Computed values

NaPdIO6 in P-31c; r2SCAN; nearest neighbours (I–O): 1.90 Å; nearest neighbours (Pd–O): 2.00 Å; nearest neighbours (Na–O): 2.40 Å
Y2CoGa4Ge2 in I4/mmm; r2SCAN; mean Bader charge (Y): 1.58 e; mean Bader charge (Co): -0.60 e; mean Bader charge (Ga): 0.05 e; mean Bader charge (Ge): -1.37 e